{"compound": "rhombohedral Mn3Pd5Sn2", "space_group": "R-3m", "method": "r2SCAN+rVV10", "crystal density [g/cm3]": 9.79, "energy relative to competing phases [meV atom⁻¹]": 17, "cohesive energy [eV atom⁻¹]": 4.49, "density of states at the Fermi level [per eV per atom]": 0.40}
{"compound": "T2-Nb5SiB2(001) slab", "method": "r²SCAN", "surface formation energy [J/m²]": 2.67}
{"compound": "orthorhombic TmAuGa2(021) slab", "space_group": "Cmcm", "method": "r²SCAN", "WF [eV]": 3.44}
{"compound": "triclinic Ga8Al8SbAs8P7", "space_group": "P1", "method": "r2SCANh", "cell volume per atom [Å³ per atom]": 21.9}
{"compound": "trigonal Mg3Nb6O11(0001) slab", "space_group": "P-3m1", "method": "r2SCAN+rVV10", "electron affinity (semilocal DFT) [eV]": 2.93, "VBM depth below vacuum (semi-local functional) [eV]": 3.41}
{"compound": "monoclinic Gd7ScMo12O48", "space_group": "Cm", "method": "r²SCAN", "ΔEf [eV atom⁻¹]": -2.68}
{"compound": "tetragonal Ti2GeO6", "space_group": "P42/mnm", "system": "NSP calculation", "method": "r²SCAN", "crystal density [g/cm3]": 4.85, "cohesive energy [eV atom⁻¹]": 6.16}
{"compound": "monoclinic Y3BiS6(30-1) slab", "space_group": "P21/m", "method": "r2SCAN+rVV10", "surface formation energy [J/m²]": 0.68}
{"compound": "PtAu2Sn4", "space_group": "C2/m", "method": "r2SCAN+rVV10", "cell volume per atom [Å³ per atom]": 22.7}
{"compound": "α-WB(001) slab", "system": "sites: 2", "method": "RPA, on RPBE's structures", "CO adsorption energy (RPA) [eV]": -1.50}
{"compound": "orthorhombic Rh2ZnB", "space_group": "Cmcm", "method": "r²SCAN", "bulk elastic modulus [GPa]": 224}
{"compound": "orthorhombic Ge4TeSe3", "space_group": "Pmn21", "system": "P-on-Se substitution", "method": "a hydrogen-like model (on r2SCAN+rVV10's band mass)", "remark": "a hydrogen-like estimate", "deepest defect transition level, from the nearer of the VBM and CBM [eV]": 0.00, "P acceptor level above the valence band maximum [eV]": 0.00}
{"compound": "orthorhombic Ag6AuSn", "space_group": "Pmm2", "method": "r2SCAN+rVV10", "net spin moment [μB per atom]": 0.00}
{"compound": "monoclinic SrTbF5", "space_group": "P21/c", "method": "r²SCAN", "crystal density [g/cm3]": 5.76, "energy relative to competing phases [meV atom⁻¹]": 76}
{"compound": "Fe3(PO4)2(OH)3", "space_group": "Pbcn", "method": "r2SCAN+U", "shear modulus [GPa]": 55, "modulus of elasticity in tension [GPa]": 139}
{"compound": "rhombohedral La2N", "space_group": "R-3m", "method": "r2SCAN+rVV10", "interlayer slip barrier per unit area [meV/Å^2]": 2.98, "energy barrier for interlayer sliding at the more resistant gap if two exist [meV/Å^2]": 2.98}
{"compound": "spinel Y2CdS4", "method": "r²SCAN", "shear modulus [GPa]": 24, "modulus of elasticity in tension [GPa]": 65}
{"compound": "4H-SiC", "space_group": "P63mc", "system": "start: r²SCAN", "method": "GW (G₀W₀@r2SCAN)", "calculated band gap [eV]": 3.47, "observed": "band gap = 3.26 eV (4H, below 5 K)"}
{"compound": "tetragonal Er5Pd2Te", "space_group": "I4/mcm", "method": "r²SCAN", "bulk elastic modulus [GPa]": 70}
{"compound": "trigonal Sc2C", "space_group": "P-3m1", "system": "He at an interstitial site", "method": "r²SCAN", "remark": "in a cell of 18 atoms", "He binding energy (one added atom) [eV]": -1.04, "ΔV on adding one He atom [Å^3]": 3.0}
{"compound": "Sc8C3OS4", "space_group": "R-3m", "method": "r2SCAN+rVV10", "bulk elastic modulus [GPa]": 136}
{"compound": "MgPt5Si", "space_group": "P4/mmm", "method": "r²SCAN", "net spin moment [μB per atom]": 0.00}
{"compound": "monoclinic CuSn2As3(13-1) slab", "space_group": "Cc", "method": "r²SCAN", "surface formation energy [J/m²]": 0.63}
{"compound": "trigonal Zr48C", "space_group": "P-31m", "system": "NSP calculation", "method": "r²SCAN", "crystal density [g/cm3]": 6.42, "cohesive energy [eV atom⁻¹]": 5.76, "density of states at the Fermi level [per eV per atom]": 0.706}